Computed values

Formula  Symmetry  System  Method  Remark  Result  experimental value
ordered Si₀.₅Ge₀.₅(0001) slab  No. 194  d_slab = 12.8 Å, hydrogen termination  GLLB-SC  -  computed VBM–CBM gap 1.53 eV  Si0.5Ge0.5 (alloy, amorphous): optical gap = 1.45 eV (film, hydrogenated a-Si,Ge:H, about 50 at.% Ge, glow discharge, Tauc plot)
Si₂N₂O  No. 36  antimony-for-silicon substitution (Sb_Si), 1 out of 12  GGA-PBE  -  net spin magnetisation per cell 0.999 μ_B; maximum local spin moment 0.212 μ_B  -
ScGaAlInO₆  No. 146  lead-for-scandium substitution (Pb_Sc), 1 out of 4  DFT-LDA  -  net spin magnetisation per cell 0.926 μ_B; maximum local spin moment 0.140 μ_B  -
CdBiS₂Cl(001) slab  No. 62  18.8 Å thin film  MACE-MPA-0+D3(BJ) (machine-learned potential)  -  surface formation energy 0.59 J/m2  -
Cd₃SSe₂(001) slab  No. 71  5.9 Å thin film  r²SCAN  -  mean distance to the closest neighbouring atom 2.736 Å; separation of the film's two opposite outermost atomic planes 3.999 Å; shortest interatomic contact 2.658 Å  -
NaAgO(110) slab  No. 139  13.2 Å thin film  MACE-MPA-0+D3(BJ) (machine-learned potential)  -  surface formation energy 0.56 J/m2  -
MgZn₂O₃  No. 156  neutral antisite zinc on the magnesium sublattice (Zn_Mg) (site 1 of 2), relative to the pure elements, supercell of 36 atoms  MACE-MPA-0 (machine-learned potential)  -  ΔEf 2.35 eV  -
Sc₃GaIn₂N₆  No. 6  -  DFT-LDA  doubtful: it includes the strain energy of another functional's geometry  mixing energy relative to Sc₂InN₃ and Ga₂InN₃ in the P21/m structure 7.220 meV atom⁻¹  -
cubic perovskite CsHgF3  Pm-3m  Ca substituting for Hg, 1 in 7  GGA-PBE  -  a 4.658 Å; average nearest-neighbor distance at the 6-coordinate dopant site 2.274 Å; atomic volume change ΔΩ/Ω0 -0.892 %  -
Li₅Bi  No. 155  -  GGA-PBE  -  a 5.246 Å; c lattice constant 14.95 Å; density 3.407 g/cc; mean distance to the closest neighbouring atom 2.952 Å; shortest interatomic contact 2.937 Å  -
ordered Ta₀.₅Nb₀.₅C(11-20) slab  No. 187  9.2 Å thin film  GGA-PBE  -  density of states within about 0.2 eV of the Fermi energy 0.560 states/eV per atom  -
MgCdB₄H₁₆  No. 35  -  r²SCAN  -  hole effective mass (harmonic mean over directions) 1.864 m0  -
Al(110) slab  -  11.4 Å thin film  EAM (force field)  -  surface formation energy 1.04 J/m2  Al (Fm-3m): mean surface energy = 0.98 J/m²
Sc5AlN6  C2/m  (100) surface, 13.4 Å film  PW91  doubtful: the gap is so narrow that the bands may be crossed or inverted  computed lowest direct band-gap energy E_dir 0.120 eV  -
Ba₂IrO₄  -  (001) slab, roughly 13 angstroms thick, using the ordered phase's crystallographic axes, outermost barium atoms replaced by strontium  r²SCAN  -  density of states within about 0.2 eV of the Fermi energy 0.519 states/eV per atom  -
TiSnO₄  No. 186  -  GGA-PBEsol  -  highest phonon frequency at q = 0 for the cell used in the calculation 973.0 cm^-1  -